At the r2SCAN level, YMoRu (space group Imma, No. 74) shows a nearest-neighbour Mo–Mo distance of 2.60 Å, a NN Mo–Ru separation of 2.69 Å and a NN Y–Mo separation of 3.09 Å.
At the r2SCAN level, CaFeAl11 (space group C2/m) shows a NN Fe–Al separation of 2.56 Å, a nearest-neighbour Al–Al distance of 2.58 Å and a NN Ca–Al separation of 3.24 Å.
At the r2SCAN level, MgHfMoO6 (space group P42nm) shows a NN Mo–O separation of 1.90 Å, a NN Hf–O separation of 2.06 Å and a NN Mg–O separation of 2.08 Å.
According to r2SCAN, K2NaPu3O12 (space group R-3m, No. 166) has a NN Pu–O separation of 1.79 Å, a NN K–O separation of 2.71 Å and a NN Na–O separation of 2.84 Å.
At the r2SCAN level, Ti2NbCo (space group P4/mmm, No. 123) shows a NN Ti–Co separation of 2.58 Å and a NN Ti–Nb separation of 2.91 Å.
At the r²SCAN+rVV10 level, Ba2UAs3 (space group C2/m, No. 12) shows a NN U–As separation of 2.88 Å and a NN Ba–As separation of 3.17 Å.
According to r2SCAN, β1-Cu3Al (space group Fm-3m, No. 225) has a NN Cu–Al separation of 2.50 Å and a nearest-neighbour Cu–Cu distance of 2.50 Å.
According to r²SCAN+rVV10, Y4InTe2Se (space group P2/m, No. 10) has a NN Y–In separation of 2.95 Å, a NN Y–Se separation of 2.95 Å and a NN Y–Te separation of 3.09 Å.